Simulation summary

According to DFT-PBEsol, tin incorporated on the indium sublattice (Sn_In) (site 3 of 3) in Sc4In3N7 in Imm2, #44 (1 in 6) has a ΔE_sub of 0.52 eV.
At the DFT (LDA) level, bromine incorporated on the tellurium sublattice (Br_Te) (site 1 of 4) in Cd7Se3Te4 in R3m, #160 (1 in 12) (remark: doubtful: it includes the strain energy of another functional's geometry) shows a ΔE_sub of -0.13 eV.
At the DFT-HSE06 level, palladium incorporated on the rhodium sublattice (Pd_Rh) in RhTeBr in P3m1, #156 (1 in 9) (remark: doubtful: it includes the strain energy of another functional's geometry) shows a ΔE_sub of 1.18 eV.
According to TM, bismuth incorporated on the tantalum sublattice (Bi_Ta) in Ta2N in P-31m, #162 (1 in 18) (remark: doubtful: it includes the strain energy of another functional's geometry) has a ΔE_sub of 4.90 eV.
At the DFT-HSE06 level, cadmium incorporated on the zinc sublattice (Cd_Zn) in W2Ir3Zn in P4/mmm, #123 (1 in 4) shows a ΔE_sub of 1.12 eV.
At the PET-OMat-S (machine-learned potential) level, Co substituting for Fe in Sc3FeSi3 in C2/m (1 in 6) shows a ΔE_sub of -0.36 eV.
According to DFT (LDA), sulfur incorporated on the chlorine sublattice (S_Cl) (site 1 of 2) in Na2CdSnCl6 in R3, #146 (1 in 24) (remark: doubtful: it includes the strain energy of another functional's geometry) has a ΔE_sub of 2.47 eV.
According to DFT-PBEsol, yttrium incorporated on the titanium sublattice (Y_Ti) in ilmenite-type MgTiO3 (1 in 8) has a ΔE_sub of 2.67 eV.
At the DFT-PBEsol level, P substituting for O (3-fold site) in Zr3GeO8 in Fmm2 (1 in 16) shows a ΔE_sub of 7.88 eV.
At the PET-OMat-S (machine-learned potential) level, tin incorporated on the titanium sublattice (Sn_Ti) (site 1 of 6) in Ti2CN in P3m1, #156 (1 in 24) shows a ΔE_sub of 6.34 eV.
According to DFT-HSE06, germanium incorporated on the tin sublattice (Ge_Sn) in CdSnO3 in Pnma, #62 (1 in 8) has a ΔE_sub of 0.42 eV.
At the vdW-DF-cx level, palladium incorporated on the gold sublattice (Pd_Au) (12-fold site) in Au4AgCu2 in Pbam, #55 (1 in 16) (remark: doubtful: it includes the strain energy of another functional's geometry) shows a ΔE_sub of -0.22 eV.